Relaxed structures from a DFT study of Al substituting for W at the coincidence interface of tetragonal WSi2(110) with Si-terminated 3C-SiC(111)

They can include metastable forms and reference structures, such as a clean host or a free molecule. Learned potentials proposed many of the starting structures, and made any amorphous part.

A periodic cell (AlC36Si84W23), relaxed in r2SCAN with the first 30 atoms held:
144
Lattice="9.0288 0 0 4.4595 7.8506 0 -0.4558 -0.2653 24.1476" pbc="T T T"
Si -0.055 -0.036 20.827
Si 7.448 2.585 20.827
Si 1.467 2.605 20.884
Si 4.468 2.589 20.877
Si 2.936 5.221 20.877
Si 5.922 5.197 20.877
Si 2.953 -0.04 21.004
Si 5.972 -0.029 20.993
Si 8.93 5.203 21.004
C 8.975 1.719 21.373
C 4.418 4.322 21.438
C 2.96 1.753 21.627
C 5.986 1.76 21.574
C 7.391 4.273 21.568
C 10.493 4.323 21.627
C 5.844 6.931 21.568
C 8.92 6.942 21.581
C 11.993 6.951 21.574
Si 8.912 1.683 23.246
Si 4.374 4.296 23.319
Si 4.36 1.635 23.593
W 6.633 2.965 23.634
Si 11.082 5.598 23.593
W 4.332 6.918 23.634
Si 2.108 0.339 23.692
Si 6.671 0.378 23.738
W 2.113 2.98 23.669
Si 8.842 4.28 23.692
Si 6.616 5.601 23.697
W 8.863 6.909 23.809
Si 1.438 -0.019 1.745
Si 1.461 2.601 1.69
Si 5.965 2.612 1.723
Si 3.683 3.894 1.686
Si 8.2 3.874 1.745
Si 3.695 6.511 1.723
W 3.716 1.283 1.805
W 8.231 1.286 1.809
W 5.94 5.208 1.789
W 10.458 5.212 1.805
Si 8.189 6.517 1.808
Si 10.444 7.829 1.803
Si 2.604 0.64 4.022
Si 7.128 0.644 4.013
Si 4.836 1.94 4.023
Si 9.355 1.94 4.018
W 2.578 3.251 4.045
W 7.089 3.255 4.048
Si 4.83 4.561 4.016
Si 9.349 4.563 4.022
Si 7.056 5.857 4.021
Si 11.582 5.862 4.022
W 4.809 7.171 4.048
W 9.323 7.177 4.069
Si 1.474 -0.019 6.292
Si 5.986 -0.021 6.298
W 3.725 1.296 6.318
W 8.242 1.293 6.293
Si 1.472 2.607 6.284
Si 5.978 2.602 6.295
Si 3.689 3.897 6.299
Si 8.218 3.906 6.292
W 5.953 5.215 6.322
W 10.474 5.214 6.318
Si 3.693 6.528 6.295
Si 8.219 6.534 6.306
Si 7.124 0.642 8.524
Si 9.367 1.947 8.508
Si 4.813 4.551 8.537
Si 7.107 5.887 8.538
Si 2.616 0.645 8.589
Si 4.853 1.944 8.611
W 2.549 3.234 8.608
W 7.118 3.231 8.574
Si 9.36 4.571 8.589
Si 11.595 5.875 8.61
W 4.803 7.209 8.574
W 9.37 7.204 8.583
W 5.968 5.224 10.643
Si 1.576 -0.102 10.802
Al 8.251 1.298 10.764
Si 3.703 3.906 10.809
Si 8.197 4.036 10.801
Si 8.21 6.529 10.821
W 3.744 1.284 10.852
Si 5.976 2.708 10.892
W 10.473 5.237 10.851
Si 3.784 6.473 10.891
Si 5.967 -0.032 11.019
Si 1.476 2.61 11.042
Si 5.935 5.205 13.173
Si -0.057 -0.078 13.302
Si 3.014 0.034 13.304
Si 4.377 2.506 13.266
Si 7.41 2.604 13.302
Si 2.818 5.183 13.266
Si 9.024 5.219 13.304
Si 5.972 -0.029 13.374
Si 1.425 2.58 13.406
C 4.401 4.312 13.832
C 8.917 1.685 13.916
C 7.458 4.354 13.9
C 5.947 6.949 13.901
C 5.928 1.719 13.965
C 11.93 6.92 13.965
C 8.935 6.951 13.992
C 2.91 1.716 14.067
C 10.436 4.298 14.067
Si 4.416 4.321 15.767
Si 7.446 4.338 15.816
Si 5.928 6.947 15.816
Si 2.937 1.714 15.912
Si 5.937 1.713 15.853
Si 8.942 1.7 15.855
Si 10.448 4.322 15.912
Si 8.926 6.946 15.873
Si 11.929 6.932 15.853
C 5.928 3.467 16.436
C 4.421 6.057 16.436
C 1.428 0.831 16.491
C 4.45 0.831 16.524
C 7.441 0.826 16.474
C 8.934 3.447 16.491
C 2.944 3.464 16.505
C 7.426 6.073 16.494
C 10.427 6.074 16.524
Si 5.935 3.462 18.335
Si 4.419 6.066 18.335
Si 1.441 0.838 18.378
Si 4.453 0.825 18.416
Si 7.45 0.832 18.362
Si 2.945 3.465 18.373
Si 8.947 3.454 18.378
Si 7.431 6.076 18.4
Si 10.423 6.08 18.416
C -0.065 -0.045 18.956
C 1.447 2.593 18.996
C 4.445 2.574 19
C 7.435 2.581 18.956
C 2.912 5.209 19
C 5.925 5.199 18.989
C 2.935 -0.03 19.067
C 5.969 -0.031 19.07
C 8.93 5.182 19.067

A periodic cell (AlC36Si84W23), relaxed in r2SCAN with the first 30 atoms held:
144
Lattice="9.0288 0 0 4.4595 7.8506 0 -0.4558 -0.2653 24.1476" pbc="T T T"
Si -0.055 -0.036 20.827
Si 7.448 2.585 20.827
Si 1.467 2.605 20.884
Si 4.468 2.589 20.877
Si 2.936 5.221 20.877
Si 5.922 5.197 20.877
Si 2.953 -0.04 21.004
Si 5.972 -0.029 20.993
Si 8.93 5.203 21.004
C 8.975 1.719 21.373
C 4.418 4.322 21.438
C 2.96 1.753 21.627
C 5.986 1.76 21.574
C 7.391 4.273 21.568
C 10.493 4.323 21.627
C 5.844 6.931 21.568
C 8.92 6.942 21.581
C 11.993 6.951 21.574
Si 8.912 1.683 23.246
Si 4.374 4.296 23.319
Si 4.36 1.635 23.593
W 6.633 2.965 23.634
Si 11.082 5.598 23.593
W 4.332 6.918 23.634
Si 2.108 0.339 23.692
Si 6.671 0.378 23.738
W 2.113 2.98 23.669
Si 8.842 4.28 23.692
Si 6.616 5.601 23.697
W 8.863 6.909 23.809
Si 1.463 2.545 1.689
Si 5.969 2.554 1.723
Si 3.687 3.838 1.692
Si 8.206 3.816 1.742
Si 3.699 6.454 1.719
Si 5.902 7.775 1.746
W 3.717 1.229 1.807
W 8.234 1.225 1.817
W 5.943 5.15 1.788
W 10.46 5.156 1.802
Si 8.195 6.461 1.807
Si 10.449 7.772 1.81
Si 2.608 0.531 4.025
Si 7.133 0.535 4.027
Si 4.842 1.83 4.027
Si 9.36 1.83 4.035
W 2.583 3.141 4.048
W 7.094 3.146 4.045
Si 4.836 4.454 4.013
Si 9.356 4.455 4.014
Si 7.064 5.751 4.021
Si 11.588 5.755 4.019
W 4.813 7.066 4.049
W 9.327 7.072 4.072
W 3.733 1.13 6.331
W 8.251 1.134 6.305
Si 1.473 2.446 6.301
Si 5.99 2.442 6.29
Si 3.705 3.745 6.289
Si 8.223 3.745 6.282
W 5.966 5.058 6.299
W 10.478 5.065 6.304
Si 3.707 6.376 6.289
Si 8.222 6.373 6.308
Si 5.933 7.668 6.311
Si 10.457 7.672 6.327
W 7.129 3.054 8.533
Si 4.83 4.362 8.536
Si 9.362 4.357 8.512
Si 11.619 5.664 8.542
Si 2.623 0.438 8.595
Si 7.152 0.427 8.63
Si 4.869 1.739 8.57
Si 9.38 1.737 8.607
W 2.579 3.06 8.586
Si 7.11 5.675 8.571
W 4.804 6.959 8.56
W 9.369 6.954 8.655
W 5.971 4.999 10.667
W 3.732 1.055 10.807
W 8.279 1.055 10.795
Si 6.002 2.402 10.769
Si 3.826 3.59 10.837
Si 8.15 3.634 10.813
Al 10.493 4.957 10.758
Si 5.965 7.599 10.754
Si 5.999 -0.095 11.006
Si 1.52 2.291 11.019
Si 8.16 6.298 11.034
Si 3.798 6.282 11.092
Si 5.947 5.294 13.185
Si -0.077 0.15 13.264
Si 3.035 0.163 13.281
Si 4.391 2.656 13.283
Si 7.508 2.663 13.287
Si 2.977 5.405 13.33
Si 8.925 5.42 13.322
Si 5.975 0.047 13.374
Si 1.459 2.726 13.369
C 5.94 7.078 13.843
C 5.958 1.831 13.897
C 4.442 4.428 13.903
C 7.467 4.435 13.906
C 10.464 4.51 13.89
C 2.933 1.855 14.049
C 8.997 1.858 14.021
C 11.96 7.102 14.027
C 8.931 7.101 14.051
Si 5.959 1.807 15.834
Si 4.44 4.418 15.802
Si 7.462 4.423 15.82
Si 10.464 4.451 15.844
Si 5.937 7.046 15.787
Si 2.952 1.813 15.898
Si 8.983 1.815 15.885
Si 11.95 7.049 15.881
Si 8.935 7.05 15.898
C 5.948 3.549 16.444
C 4.439 6.154 16.446
C 1.457 0.915 16.497
C 4.466 0.934 16.523
C 7.464 0.938 16.488
C 2.942 3.565 16.48
C 8.97 3.563 16.486
C 7.431 6.16 16.486
C 10.444 6.172 16.522
Si 5.947 3.511 18.339
Si 4.432 6.123 18.339
Si 1.456 0.887 18.378
Si 4.463 0.884 18.414
Si 7.461 0.893 18.367
Si 2.944 3.523 18.362
Si 8.966 3.522 18.376
Si 7.435 6.129 18.398
Si 10.432 6.133 18.416
C -0.055 0.005 18.958
C 1.455 2.64 18.995
C 4.448 2.627 18.996
C 7.452 2.637 18.958
C 5.933 5.245 18.992
C 2.92 5.258 19
C 2.947 0.016 19.069
C 5.978 0.02 19.07
C 8.938 5.236 19.07

A periodic cell (AlC36Si84W23), relaxed in r2SCAN with the first 30 atoms held:
144
Lattice="9.0288 0 0 4.4595 7.8506 0 -0.4558 -0.2653 24.1476" pbc="T T T"
Si -0.055 -0.036 20.827
Si 7.448 2.585 20.827
Si 1.467 2.605 20.884
Si 4.468 2.589 20.877
Si 2.936 5.221 20.877
Si 5.922 5.197 20.877
Si 2.953 -0.04 21.004
Si 5.972 -0.029 20.993
Si 8.93 5.203 21.004
C 8.975 1.719 21.373
C 4.418 4.322 21.438
C 2.96 1.753 21.627
C 5.986 1.76 21.574
C 7.391 4.273 21.568
C 10.493 4.323 21.627
C 5.844 6.931 21.568
C 8.92 6.942 21.581
C 11.993 6.951 21.574
Si 8.912 1.683 23.246
Si 4.374 4.296 23.319
Si 4.36 1.635 23.593
W 6.633 2.965 23.634
Si 11.082 5.598 23.593
W 4.332 6.918 23.634
Si 2.108 0.339 23.692
Si 6.671 0.378 23.738
W 2.113 2.98 23.669
Si 8.842 4.28 23.692
Si 6.616 5.601 23.697
W 8.863 6.909 23.809
Si 1.455 2.597 1.686
Si 5.96 2.608 1.72
Si 3.679 3.892 1.682
Si 8.196 3.872 1.741
Si 3.689 6.509 1.72
Si 5.893 7.829 1.74
W 3.713 1.277 1.798
W 8.226 1.283 1.809
W 5.936 5.205 1.785
W 10.451 5.213 1.798
Si 8.186 6.515 1.81
Si 10.44 7.827 1.81
Si 2.591 0.634 4.012
Si 7.121 0.64 4.024
Si 4.829 1.936 4.017
Si 9.345 1.934 4.026
W 2.567 3.245 4.015
W 7.081 3.246 4.039
Si 4.818 4.555 4.008
Si 9.337 4.554 4.012
Si 7.045 5.851 4.019
Si 11.575 5.858 4.017
W 4.798 7.169 4.039
W 9.314 7.172 4.083
Si 1.459 -0.024 6.288
Si 5.982 -0.023 6.32
W 3.703 1.299 6.311
W 8.241 1.291 6.303
Si 1.464 2.602 6.253
Si 5.963 2.593 6.29
Si 3.67 3.886 6.253
Si 8.207 3.894 6.288
W 5.929 5.201 6.283
W 10.465 5.193 6.311
Si 3.678 6.518 6.29
Si 8.194 6.519 6.308
W 7.078 3.241 8.522
Si 4.811 4.55 8.526
Si 7.063 5.861 8.541
W 4.793 7.168 8.522
Si 2.619 0.58 8.591
Si 7.114 0.636 8.64
Si 4.855 1.887 8.591
Si 9.321 1.92 8.611
Si 9.306 4.604 8.591
Si 11.546 5.904 8.591
W 9.319 7.174 8.553
Al 2.538 3.227 8.695
W 5.923 5.198 10.643
Si 1.464 -0.019 10.83
W 3.696 1.295 10.806
W 8.233 1.287 10.806
Si 5.971 2.624 10.829
Si 8.214 3.897 10.83
W 10.459 5.189 10.806
Si 3.709 6.511 10.829
Si 8.169 6.505 10.835
Si 5.984 -0.023 11.008
Si 3.7 3.903 10.978
Si 1.436 2.586 11.203
Si 5.943 5.21 13.167
Si -0.077 0.034 13.278
Si 3.021 0.046 13.293
Si 4.396 2.52 13.29
Si 7.498 2.532 13.278
Si 2.84 5.193 13.29
Si 9.039 5.219 13.293
Si 5.974 -0.027 13.357
Si 1.439 2.588 13.497
C 5.955 1.722 13.947
C 4.418 4.322 13.853
C 7.476 4.329 13.858
C 11.945 6.942 13.947
C 5.934 6.977 13.858
C 8.94 6.954 13.981
C 2.946 1.717 14.094
C 8.962 1.712 14.075
C 10.455 4.329 14.094
Si 5.954 1.716 15.844
Si 4.427 4.327 15.78
Si 7.463 4.335 15.796
Si 11.94 6.944 15.844
Si 5.933 6.964 15.796
Si 2.958 1.713 15.932
Si 8.963 1.712 15.922
Si 10.457 4.34 15.932
Si 8.936 6.951 15.865
C 5.943 3.471 16.431
C 4.431 6.068 16.431
C 1.451 0.831 16.522
C 4.47 0.832 16.532
C 7.448 0.83 16.496
C 2.954 3.47 16.515
C 8.946 3.467 16.522
C 7.431 6.076 16.473
C 10.438 6.091 16.532
Si 5.944 3.464 18.331
Si 4.426 6.072 18.331
Si 1.454 0.837 18.391
Si 4.463 0.825 18.419
Si 7.452 0.833 18.37
Si 2.951 3.468 18.378
Si 8.952 3.466 18.391
Si 7.435 6.078 18.39
Si 10.429 6.088 18.419
C -0.059 -0.042 18.963
C 1.453 2.596 19.005
C 4.452 2.576 19.003
C 7.44 2.584 18.963
C 2.917 5.214 19.003
C 5.93 5.202 18.988
C 2.945 -0.031 19.075
C 5.974 -0.027 19.085
C 8.934 5.191 19.075

A periodic cell (AlC36Si84W23), relaxed in r2SCAN with the first 30 atoms held:
144
Lattice="9.0288 0 0 4.4595 7.8506 0 -0.4558 -0.2653 24.1476" pbc="T T T"
Si -0.055 -0.036 20.827
Si 7.448 2.585 20.827
Si 1.467 2.605 20.884
Si 4.468 2.589 20.877
Si 2.936 5.221 20.877
Si 5.922 5.197 20.877
Si 2.953 -0.04 21.004
Si 5.972 -0.029 20.993
Si 8.93 5.203 21.004
C 8.975 1.719 21.373
C 4.418 4.322 21.438
C 2.96 1.753 21.627
C 5.986 1.76 21.574
C 7.391 4.273 21.568
C 10.493 4.323 21.627
C 5.844 6.931 21.568
C 8.92 6.942 21.581
C 11.993 6.951 21.574
Si 8.912 1.683 23.246
Si 4.374 4.296 23.319
Si 4.36 1.635 23.593
W 6.633 2.965 23.634
Si 11.082 5.598 23.593
W 4.332 6.918 23.634
Si 2.108 0.339 23.692
Si 6.671 0.378 23.738
W 2.113 2.98 23.669
Si 8.842 4.28 23.692
Si 6.616 5.601 23.697
W 8.863 6.909 23.809
Si 1.453 2.596 1.693
Si 5.956 2.608 1.721
Si 3.675 3.889 1.689
Si 8.195 3.869 1.742
Si 3.687 6.506 1.721
Si 5.89 7.83 1.742
W 3.705 1.283 1.799
W 8.224 1.282 1.811
W 5.931 5.202 1.785
W 10.453 5.203 1.799
Si 8.183 6.513 1.802
Si 10.437 7.825 1.803
Si 2.586 0.631 4.015
Si 7.112 0.635 4.023
Si 4.824 1.932 4.016
Si 9.337 1.93 4.034
W 7.075 3.243 4.04
Si 4.815 4.554 4.015
Si 9.332 4.553 4.015
Si 7.045 5.851 4.015
Si 11.569 5.856 4.016
W 4.792 7.165 4.04
W 9.308 7.168 4.043
W 2.562 3.242 4.064
Si 1.454 -0.031 6.29
Si 5.954 -0.038 6.281
W 3.712 1.265 6.313
W 8.21 1.274 6.303
Si 1.438 2.588 6.308
Si 5.958 2.585 6.288
Si 3.677 3.891 6.3
Si 8.197 3.895 6.29
W 5.941 5.209 6.285
W 10.44 5.219 6.312
Si 3.668 6.52 6.288
Si 8.202 6.524 6.27
W 7.082 3.243 8.526
Si 4.807 4.549 8.529
Si 7.061 5.861 8.538
W 4.794 7.172 8.526
Si 7.127 0.645 8.622
Si 2.564 0.672 8.581
Si 9.337 1.931 8.632
Si 4.8 1.978 8.597
W 2.556 3.239 8.557
Si 9.356 4.514 8.581
Si 11.596 5.814 8.597
Al 9.328 7.181 8.725
W 5.951 5.215 10.646
Si 1.452 -0.033 10.806
W 3.743 1.257 10.801
W 8.207 1.273 10.807
Si 3.672 3.889 10.831
Si 8.194 3.896 10.806
W 10.447 5.25 10.801
Si 5.96 2.619 10.852
Si 3.698 6.505 10.852
Si 8.129 6.483 11.01
Si 5.994 -0.015 11.117
Si 1.443 2.592 11.075
Si 5.948 5.213 13.172
Si -0.066 0.031 13.279
Si 3.034 0.027 13.315
Si 4.419 2.527 13.267
Si 7.5 2.543 13.279
Si 2.857 5.21 13.268
Si 9.029 5.24 13.315
Si 5.991 -0.017 13.412
Si 1.455 2.598 13.435
C 4.424 4.325 13.841
C 7.479 4.336 13.869
C 5.942 6.977 13.869
C 5.966 1.738 13.972
C 8.984 1.725 14.043
C 11.964 6.944 13.971
C 8.952 6.961 14.023
C 2.954 1.725 14.057
C 10.466 4.332 14.057
Si 4.437 4.333 15.771
Si 7.467 4.339 15.803
Si 5.939 6.965 15.803
Si 2.964 1.72 15.912
Si 5.963 1.727 15.854
Si 8.977 1.721 15.905
Si 10.466 4.343 15.912
Si 11.953 6.947 15.854
Si 8.942 6.955 15.889
C 5.948 3.479 16.439
C 4.441 6.069 16.439
C 1.461 0.837 16.512
C 4.474 0.842 16.534
C 7.462 0.839 16.492
C 2.961 3.474 16.501
C 8.956 3.472 16.512
C 7.436 6.079 16.485
C 10.448 6.089 16.534
Si 5.947 3.469 18.334
Si 4.431 6.073 18.334
Si 1.459 0.841 18.386
Si 4.466 0.831 18.42
Si 7.46 0.837 18.368
Si 2.954 3.47 18.371
Si 8.958 3.469 18.386
Si 7.438 6.08 18.396
Si 10.434 6.088 18.42
C -0.054 -0.04 18.961
C 1.457 2.599 19.001
C 4.455 2.581 19.003
C 7.446 2.588 18.961
C 2.922 5.214 19.003
C 5.934 5.204 18.994
C 2.948 -0.028 19.075
C 5.979 -0.025 19.08
C 8.938 5.192 19.075

A periodic cell (AlC36Si84W23), relaxed in r2SCAN with the first 30 atoms held:
144
Lattice="9.0288 0 0 4.4595 7.8506 0 -0.4558 -0.2653 24.1476" pbc="T T T"
Si -0.055 -0.036 20.827
Si 7.448 2.585 20.827
Si 1.467 2.605 20.884
Si 4.468 2.589 20.877
Si 2.936 5.221 20.877
Si 5.922 5.197 20.877
Si 2.953 -0.04 21.004
Si 5.972 -0.029 20.993
Si 8.93 5.203 21.004
C 8.975 1.719 21.373
C 4.418 4.322 21.438
C 2.96 1.753 21.627
C 5.986 1.76 21.574
C 7.391 4.273 21.568
C 10.493 4.323 21.627
C 5.844 6.931 21.568
C 8.92 6.942 21.581
C 11.993 6.951 21.574
Si 8.912 1.683 23.246
Si 4.374 4.296 23.319
Si 4.36 1.635 23.593
W 6.633 2.965 23.634
Si 11.082 5.598 23.593
W 4.332 6.918 23.634
Si 2.108 0.339 23.692
Si 6.671 0.378 23.738
W 2.113 2.98 23.669
Si 8.842 4.28 23.692
Si 6.616 5.601 23.697
W 8.863 6.909 23.809
Si 1.455 2.591 1.69
Si 5.963 2.603 1.726
Si 3.681 3.884 1.687
Si 8.198 3.864 1.747
Si 3.694 6.503 1.719
Si 5.893 7.823 1.74
W 3.713 1.275 1.804
W 8.225 1.28 1.809
W 5.94 5.194 1.784
W 10.455 5.203 1.803
Si 8.188 6.507 1.807
Si 10.444 7.823 1.806
Si 2.598 0.623 4.02
Si 7.124 0.626 4.022
Si 4.829 1.92 4.028
Si 9.352 1.922 4.028
W 2.57 3.233 4.037
Si 4.82 4.543 4.005
Si 9.346 4.546 4.025
Si 7.053 5.842 4.012
Si 11.577 5.846 4.021
W 4.802 7.157 4.028
W 7.086 3.233 4.069
W 9.319 7.161 4.062
Si 1.46 -0.051 6.266
Si 5.989 -0.045 6.308
W 8.248 1.246 6.329
W 3.709 1.265 6.305
Si 1.459 2.574 6.295
Si 5.966 2.571 6.303
Si 3.682 3.879 6.289
Si 8.217 3.882 6.302
W 5.938 5.203 6.291
W 10.469 5.197 6.304
Si 3.695 6.504 6.266
Si 8.203 6.511 6.296
W 7.092 3.228 8.527
Si 4.825 4.479 8.515
Si 7.119 5.815 8.521
Si 2.623 0.641 8.613
Si 7.09 0.66 8.623
Si 4.832 1.909 8.6
Si 9.335 1.962 8.619
W 2.565 3.227 8.556
Si 9.353 4.544 8.593
Si 11.547 5.836 8.615
Al 4.812 7.136 8.643
W 9.329 7.166 8.555
W 5.923 5.233 10.614
W 8.252 1.225 10.778
W 3.714 1.263 10.83
Si 5.97 2.626 10.819
Si 3.68 3.881 10.822
Si 8.2 3.902 10.798
W 10.463 5.216 10.827
Si 8.178 6.503 10.826
Si 1.487 -0.019 10.938
Si 5.979 -0.029 11.042
Si 3.688 6.485 10.961
Si 1.449 2.597 11.124
Si 5.938 5.224 13.163
Si -0.081 0.028 13.296
Si 3.012 0.057 13.301
Si 4.391 2.526 13.265
Si 7.479 2.556 13.28
Si 2.848 5.221 13.284
Si 9.038 5.236 13.285
Si 5.971 -0.014 13.377
Si 1.441 2.608 13.456
C 4.415 4.33 13.837
C 7.473 4.347 13.852
C 5.929 6.981 13.874
C 5.948 1.739 13.952
C 8.959 1.73 14.042
C 8.931 6.965 13.987
C 11.938 6.958 13.979
C 2.936 1.734 14.08
C 10.457 4.341 14.076
Si 5.951 1.728 15.845
Si 4.427 4.336 15.769
Si 7.46 4.346 15.794
Si 5.928 6.97 15.805
Si 2.952 1.727 15.922
Si 8.961 1.725 15.906
Si 10.459 4.349 15.921
Si 8.931 6.96 15.867
Si 11.936 6.955 15.858
C 5.941 3.482 16.431
C 4.428 6.074 16.437
C 1.447 0.842 16.514
C 4.465 0.843 16.527
C 7.448 0.844 16.495
C 2.954 3.48 16.509
C 8.945 3.476 16.511
C 7.427 6.083 16.477
C 10.433 6.097 16.534
Si 5.943 3.47 18.33
Si 4.424 6.076 18.333
Si 1.451 0.844 18.387
Si 4.461 0.832 18.416
Si 7.453 0.841 18.37
Si 2.95 3.474 18.374
Si 8.952 3.471 18.386
Si 7.434 6.083 18.392
Si 10.426 6.092 18.419
C -0.06 -0.038 18.962
C 1.452 2.602 19.002
C 4.451 2.582 19.001
C 7.44 2.591 18.962
C 2.915 5.218 19.003
C 5.929 5.206 18.99
C 2.943 -0.025 19.072
C 5.973 -0.022 19.081
C 8.932 5.195 19.075

A periodic cell (AlC36Si84W23), relaxed in r2SCAN with the first 30 atoms held:
144
Lattice="9.0288 0 0 4.4595 7.8506 0 -0.4558 -0.2653 24.1476" pbc="T T T"
Si -0.055 -0.036 20.827
Si 7.448 2.585 20.827
Si 1.467 2.605 20.884
Si 4.468 2.589 20.877
Si 2.936 5.221 20.877
Si 5.922 5.197 20.877
Si 2.953 -0.04 21.004
Si 5.972 -0.029 20.993
Si 8.93 5.203 21.004
C 8.975 1.719 21.373
C 4.418 4.322 21.438
C 2.96 1.753 21.627
C 5.986 1.76 21.574
C 7.391 4.273 21.568
C 10.493 4.323 21.627
C 5.844 6.931 21.568
C 8.92 6.942 21.581
C 11.993 6.951 21.574
Si 8.912 1.683 23.246
Si 4.374 4.296 23.319
Si 4.36 1.635 23.593
W 6.633 2.965 23.634
Si 11.082 5.598 23.593
W 4.332 6.918 23.634
Si 2.108 0.339 23.692
Si 6.671 0.378 23.738
W 2.113 2.98 23.669
Si 8.842 4.28 23.692
Si 6.616 5.601 23.697
W 8.863 6.909 23.809
Si 1.454 2.597 1.69
Si 5.96 2.609 1.72
Si 3.678 3.891 1.683
Si 8.197 3.871 1.742
Si 3.69 6.509 1.72
Si 5.893 7.83 1.742
W 3.711 1.281 1.803
W 8.226 1.283 1.812
W 5.936 5.205 1.788
W 10.453 5.209 1.803
Si 8.187 6.515 1.804
Si 10.441 7.827 1.804
Si 2.594 0.635 4.016
Si 7.121 0.64 4.022
Si 4.828 1.934 4.016
Si 9.344 1.933 4.026
W 2.568 3.245 4.042
W 7.084 3.242 4.048
Si 4.821 4.556 4.005
Si 9.34 4.557 4.016
Si 7.048 5.852 4.01
Si 11.574 5.857 4.016
W 4.796 7.172 4.048
W 9.315 7.172 4.065
Si 1.458 -0.029 6.286
Si 5.976 -0.027 6.304
W 3.716 1.281 6.305
W 8.23 1.285 6.344
Si 1.455 2.597 6.28
Si 5.969 2.594 6.291
Si 3.675 3.889 6.285
Si 8.202 3.896 6.286
W 5.941 5.208 6.29
W 10.456 5.213 6.305
Si 3.682 6.523 6.291
Si 8.205 6.526 6.292
Si 2.609 0.648 8.544
W 2.576 3.249 8.534
Si 4.798 4.543 8.482
Si 9.359 4.562 8.544
Si 7.079 5.87 8.507
Si 7.106 0.631 8.628
Si 4.84 1.931 8.584
Si 9.363 1.944 8.602
W 7.074 3.271 8.583
Si 11.577 5.868 8.584
W 4.816 7.149 8.584
W 9.316 7.172 8.569
Si 1.446 0.191 10.713
Si 8.388 3.777 10.714
Al 5.909 5.191 10.714
W 3.713 1.269 10.817
W 8.223 1.281 10.799
Si 3.611 3.852 10.771
W 10.445 5.215 10.817
Si 8.221 6.534 10.784
Si 5.997 2.543 10.855
Si 3.651 6.573 10.854
Si 5.971 -0.029 11.041
Si 1.493 2.619 11.213
Si 4.396 2.492 13.249
Si 2.816 5.207 13.249
Si -0.09 0.016 13.264
Si 3.035 0.061 13.277
Si 7.475 2.53 13.263
Si 5.938 5.207 13.251
Si 9.059 5.225 13.277
Si 5.98 -0.023 13.38
Si 1.435 2.587 13.503
C 4.402 4.313 13.792
C 7.482 4.331 13.828
C 5.938 6.983 13.829
C 5.949 1.725 13.961
C 11.944 6.937 13.961
C 8.938 6.954 13.979
C 2.943 1.72 14.096
C 8.95 1.706 14.053
C 10.455 4.325 14.096
Si 5.952 1.715 15.846
Si 4.425 4.327 15.764
Si 7.464 4.335 15.796
Si 11.937 6.944 15.847
Si 5.933 6.965 15.797
Si 2.958 1.715 15.929
Si 8.956 1.709 15.91
Si 10.459 4.341 15.929
Si 8.937 6.952 15.863
C 5.94 3.474 16.42
C 4.432 6.065 16.42
C 1.448 0.831 16.51
C 4.468 0.832 16.531
C 7.446 0.83 16.496
C 2.957 3.472 16.507
C 8.944 3.465 16.509
C 7.43 6.075 16.465
C 10.437 6.09 16.531
Si 5.942 3.465 18.329
Si 4.426 6.071 18.329
Si 1.452 0.836 18.387
Si 4.463 0.825 18.419
Si 7.452 0.833 18.371
Si 2.953 3.47 18.376
Si 8.951 3.465 18.387
Si 7.435 6.078 18.39
Si 10.428 6.089 18.419
C -0.06 -0.043 18.958
C 1.452 2.596 18.995
C 4.452 2.577 18.998
C 7.439 2.585 18.958
C 2.918 5.214 18.998
C 5.93 5.202 18.984
C 2.944 -0.031 19.069
C 5.974 -0.027 19.081
C 8.934 5.191 19.069
